Calculated properties

We ran r2SCAN meta-GGA on CaMg2In2 in I4/mmm and found that its width of hyperbolic range is 0.07 eV and its mean interband ε2 from 800 to 2500 nm is 19.

When C6H10N8O8Zn3 in P21/c is calculated with r2SCAN+rVV10, the bulk modulus is 28 GPa.

We ran r2SCAN shifted to the HSE06 gap on Ca2CuO2I in R-3m and found that its refractive index at long wavelengths is 2.01, its electronic permittivity is 4.05, its refractive index at 589 nm is 2.09, its birefringence at long wavelengths is 0.046, its birefringence at 589 nm is 0.071 and its Abbe number is 17.

We ran r2SCAN+rVV10 shifted to the HSE06 gap on CsCuMgS2 in Cmme and found that its refractive index at 589 nm (along a) is 2.12, its refractive index at 589 nm (along b) is 2.09 and its refractive index at 589 nm (along c) is 2.15.

When BaLa2PtTe5 in P4/mbm is calculated with r2SCAN+rVV10, the hole mass (in the ab plane) is 0.99 m_e and the hole mass (along c) is 6.0 m_e.

We ran r2SCAN shifted to the HSE06 gap on Cs3In3(PO4)4 in C2/c and found that its onset of direct absorption at 1 per μm is 6.23 eV, its theoretical onset above band gap is 1.04 eV, its onset of direct absorption at 10 per μm is 6.97 eV, its direct absorption at 589 nm is 0.00 per μm and its efficiency of an ideal solar cell 0.5 μm thick by direct absorption is 0.0 %.

We ran r2SCAN+rVV10 on Ca3EuI8 in R-3m and found that its volume is 41.3 Å³/atom.

We ran r2SCAN+rVV10 on NiInTe2 in I-42d and found that its states at the Fermi level per eV per atom of its element (Ni 3d) is 1.15, its states at the Fermi level per eV per atom of its element (In 5s) is 0.032, its states at the Fermi level per eV per atom of its element (In 5p) is 0.13, its states at the Fermi level per eV per atom of its element (Te 5s) is 0.023 and its states at the Fermi level per eV per atom of its element (Te 5p) is 0.33.

We ran r2SCAN+rVV10 on Rb2PbSeS2 in P-1 and found that its field gradient Vzz (Pb) is -29.0 ×10²¹ V/m², its field gradient's asymmetry (Pb) is 0.98, its field gradient Vzz (Se) is 48.1 ×10²¹ V/m² and its field gradient's asymmetry (Se) is 0.07.

We ran HSE06 hybrid DFT on Na3H5Se4O16 in P-1 and found that its theoretical band gap is 5.89 eV.

When Ti2V in Cmmm is calculated with r2SCAN meta-GGA, the largest spin moment within a sphere is 1.99 μB.

We ran HSE06 hybrid DFT on Sr3VO6 in Cmc21 and found that its theoretical band gap is 2.32 eV.